Calculated properties

Calculations on CrB3 (R-3m) (with the lattice vectors of MoB3) with SevenNet-0 (machine-learned potential) yield an elastic constant C44 of 48.48 GPa, a Poisson's ratio (Hill average) of 0.187, a longitudinal speed of sound in a polycrystal of 6.732 km/s, a transverse speed of sound in a polycrystal of 4.176 km/s and an elastic Debye temperature of 653.1 K.
With PET-OMat-S (machine-learned potential), we obtain for MgNi6As4 (P-6m2) an elastic constant C44 of 25.87 GPa, a Poisson's ratio (Hill average) of 0.388, a longitudinal speed of sound in a polycrystal of 4.913 km/s, a transverse speed of sound in a polycrystal of 2.100 km/s and an elastic Debye temperature of 295.5 K.
With MACE-MPA-0 (machine-learned potential), we obtain for BaVO2H (P4/mmm) an elastic constant C44 of 53.94 GPa, a Poisson's ratio (Hill average) of 0.275, a longitudinal speed of sound in a polycrystal of 5.456 km/s, a transverse speed of sound in a polycrystal of 3.039 km/s and an elastic Debye temperature of 426.0 K.
Calculations on Sr3ScPt4 (P4/mmm) with PBEsol yield an elastic constant C44 of 30.74 GPa, a Poisson's ratio (Hill average) of 0.319, a longitudinal speed of sound in a polycrystal of 3.369 km/s, a transverse speed of sound in a polycrystal of 1.737 km/s and an elastic Debye temperature of 207.1 K.
With EAM (force field), we obtain for Mg2FeCu3 (R-3m) (remark: not the ground state) an elastic constant C44 of 36.94 GPa, a Poisson's ratio (Hill average) of 0.336, a longitudinal speed of sound in a polycrystal of 5.548 km/s, a transverse speed of sound in a polycrystal of 2.761 km/s and an elastic Debye temperature of 371.9 K.
With PBEsol, we obtain for MoRh3Al2 (P4/mmm) an elastic constant C44 of 159.6 GPa, a Poisson's ratio (Hill average) of 0.263, a longitudinal speed of sound in a polycrystal of 6.681 km/s, a transverse speed of sound in a polycrystal of 3.788 km/s and an elastic Debye temperature of 526.8 K.
With PET-OMat-S+D3(BJ) (machine-learned potential), we obtain for Cd3Mg3SSe5 (P3m1) an elastic constant C44 of 13.36 GPa, a Poisson's ratio (Hill average) of 0.366, a longitudinal speed of sound in a polycrystal of 4.008 km/s, a transverse speed of sound in a polycrystal of 1.841 km/s and an elastic Debye temperature of 206.7 K.
Calculations on Nb3Pt5 (P4/mmm) with PET-OMat-S (machine-learned potential) yield an elastic constant C44 of 107.5 GPa, a Poisson's ratio (Hill average) of 0.309, a longitudinal speed of sound in a polycrystal of 4.626 km/s, a transverse speed of sound in a polycrystal of 2.433 km/s and an elastic Debye temperature of 319.4 K.
With MACE-MPA-0 (machine-learned potential), we obtain for BaCrPO6 (P312) an elastic constant C44 of 31.34 GPa, a Poisson's ratio (Hill average) of 0.339, a longitudinal speed of sound in a polycrystal of 5.950 km/s, a transverse speed of sound in a polycrystal of 2.936 km/s and an elastic Debye temperature of 414.0 K.
Calculations on Cs3K3Sb2 (R-3m) with MACE-MPA-0 (machine-learned potential) yield an elastic constant C44 of 1.55 GPa, a Poisson's ratio (Hill average) of 0.366, a longitudinal speed of sound in a polycrystal of 1.905 km/s, a transverse speed of sound in a polycrystal of 0.876 km/s and an elastic Debye temperature of 75.84 K.
Calculations on CoAu7 (I4/mmm) with PET-OMat-S (machine-learned potential) (remark: not the ground state) yield an elastic constant C44 of 24.94 GPa, a Poisson's ratio (Hill average) of 0.442, a longitudinal speed of sound in a polycrystal of 2.997 km/s, a transverse speed of sound in a polycrystal of 0.967 km/s and an elastic Debye temperature of 126.8 K.
Calculations on YRh2Zn3 (P6/mmm) with PET-OMAD-S (machine-learned potential) yield an elastic constant C44 of 61.47 GPa, a Poisson's ratio (Hill average) of 0.326, a longitudinal speed of sound in a polycrystal of 4.858 km/s, a transverse speed of sound in a polycrystal of 2.469 km/s and an elastic Debye temperature of 326.2 K.
Calculations on Co4PdAl5 (P4/mmm) with PET-OMat-S (machine-learned potential) yield an elastic constant C44 of 117.0 GPa, a Poisson's ratio (Hill average) of 0.276, a longitudinal speed of sound in a polycrystal of 6.645 km/s, a transverse speed of sound in a polycrystal of 3.693 km/s and an elastic Debye temperature of 532.0 K.
With PBEsol, we obtain for AuCu2Hg (I-4m2) an elastic constant C44 of 31.14 GPa.
Calculations on SnSi7 (P-4m2) with PET-OMAD-S (machine-learned potential) yield an elastic constant C44 of 47.81 GPa, a Poisson's ratio (Hill average) of 0.285, a Vickers hardness (empirical estimate) of 5.995 GPa, a longitudinal speed of sound in a polycrystal of 6.594 km/s, a transverse speed of sound in a polycrystal of 3.618 km/s and an elastic Debye temperature of 431.3 K.
With N12, we obtain for AgIn3P2Te2 (P-4m2) an elastic constant C44 of 26.48 GPa, a Poisson's ratio (Hill average) of 0.322, a longitudinal speed of sound in a polycrystal of 3.842 km/s, a transverse speed of sound in a polycrystal of 1.969 km/s and an elastic Debye temperature of 214.0 K.
With Stillinger-Weber (force field), we obtain for Cd2Hg2ZnSe5 (I-4m2) an elastic constant C44 of 27.76 GPa, a Poisson's ratio (Hill average) of 0.303, a longitudinal speed of sound in a polycrystal of 3.622 km/s, a transverse speed of sound in a polycrystal of 1.925 km/s and an elastic Debye temperature of 214.0 K.
With PET-OMat-S (machine-learned potential), we obtain for FeNi9Pd2 (P4/mmm) an elastic constant C44 of 114.2 GPa, a Poisson's ratio (Hill average) of 0.305, a longitudinal speed of sound in a polycrystal of 5.639 km/s, a transverse speed of sound in a polycrystal of 2.987 km/s and an elastic Debye temperature of 438.3 K.
With MACE-MPA-0 (machine-learned potential), we obtain for FeCo2In (P4/mmm) an elastic constant C44 of 129.8 GPa, a Poisson's ratio (Hill average) of 0.306, a longitudinal speed of sound in a polycrystal of 5.512 km/s, a transverse speed of sound in a polycrystal of 2.912 km/s and an elastic Debye temperature of 406.9 K.
Calculations on Au2PdIn (I4/mmm) with SevenNet-l3i5 (machine-learned potential) yield an elastic constant C44 of 11.33 GPa and a Poisson's ratio (Hill average) of 0.443.
With PET-OMAD-S (machine-learned potential), we obtain for In3Al5P6As2 (R3m) an elastic constant C44 of 30.42 GPa, a Poisson's ratio (Hill average) of 0.291, a Vickers hardness (empirical estimate) of 5.224 GPa, a longitudinal speed of sound in a polycrystal of 5.629 km/s, a transverse speed of sound in a polycrystal of 3.057 km/s and an elastic Debye temperature of 357.8 K.
Calculations on AlCrNi2C (P4/mmm) with PET-OMat-S (machine-learned potential) yield an elastic constant C44 of 90.23 GPa, a Poisson's ratio (Hill average) of 0.278, a longitudinal speed of sound in a polycrystal of 7.240 km/s, a transverse speed of sound in a polycrystal of 4.015 km/s and an elastic Debye temperature of 599.8 K.
Calculations on Ca2ZnO3 (P-3m1) with SevenNet-l3i5 (machine-learned potential) yield an elastic constant C44 of 42.88 GPa, a Poisson's ratio (Hill average) of 0.389, a longitudinal speed of sound in a polycrystal of 6.043 km/s, a transverse speed of sound in a polycrystal of 2.575 km/s and an elastic Debye temperature of 371.4 K.
With EAM (force field), we obtain for Co3Ni2 (R-3m) an elastic constant C44 of 59.70 GPa, a Poisson's ratio (Hill average) of 0.326, a longitudinal speed of sound in a polycrystal of 5.542 km/s, a transverse speed of sound in a polycrystal of 2.816 km/s and an elastic Debye temperature of 421.7 K.
Calculations on Ba4CuAuBi2 (P4/mmm) with PET-OMat-S (machine-learned potential) yield an elastic constant C44 of 10.25 GPa, a Poisson's ratio (Hill average) of 0.292, a longitudinal speed of sound in a polycrystal of 2.533 km/s, a transverse speed of sound in a polycrystal of 1.372 km/s and an elastic Debye temperature of 136.6 K.
Calculations on BaAgSn6 (P4/mmm) with PET-OMAD-S (machine-learned potential) yield an elastic constant C44 of 1.38 GPa and a Poisson's ratio (Hill average) of 0.453.
Calculations on Hf3FeCo2 (P4/mmm) with PET-OMat-S (machine-learned potential) yield an elastic constant C44 of 59.85 GPa, a Poisson's ratio (Hill average) of 0.308, a longitudinal speed of sound in a polycrystal of 4.342 km/s, a transverse speed of sound in a polycrystal of 2.286 km/s and an elastic Debye temperature of 304.3 K.
Calculations on IrSi2 (Fm-3m) with BEEF-vdW yield an elastic constant C44 of 28.35 GPa, a Poisson's ratio (Hill average) of 0.449, a longitudinal speed of sound in a polycrystal of 4.783 km/s, a transverse speed of sound in a polycrystal of 1.457 km/s and an elastic Debye temperature of 197.8 K.
Calculations on YSc2Sb3 (I4/mmm) with PET-OMAD-S (machine-learned potential) yield an elastic constant C44 of 21.87 GPa, a Poisson's ratio (Hill average) of 0.273, a longitudinal speed of sound in a polycrystal of 4.451 km/s, a transverse speed of sound in a polycrystal of 2.489 km/s and an elastic Debye temperature of 278.8 K.
Calculations on Sc5C3N (P6_3mc) with PET-MAD-S 1.6+D3(BJ) (machine-learned potential) yield an elastic constant C44 of 77.80 GPa, a Poisson's ratio (Hill average) of 0.303, a longitudinal speed of sound in a polycrystal of 7.618 km/s, a transverse speed of sound in a polycrystal of 4.051 km/s and an elastic Debye temperature of 541.9 K.
Calculations on PdAl2 (Fm-3m) with LDA yield an elastic constant C44 of 42.88 GPa, a Poisson's ratio (Hill average) of 0.361, a longitudinal speed of sound in a polycrystal of 5.779 km/s, a transverse speed of sound in a polycrystal of 2.698 km/s and an elastic Debye temperature of 354.0 K.
With PET-OMat-S (machine-learned potential), we obtain for VPd5Si (P4/mmm) (with the lattice vectors of TiPd5Si) an elastic constant C44 of 77.37 GPa, a Poisson's ratio (Hill average) of 0.317, a longitudinal speed of sound in a polycrystal of 5.071 km/s, a transverse speed of sound in a polycrystal of 2.625 km/s and an elastic Debye temperature of 352.7 K.